Crystal, Symmetry, System, Theory, CBM effective mass [mₑ]
ordered CsCl0.25Br0.75, Cmmm, -0.5% biaxial strain in the (001) plane, PBE+D4, 0.33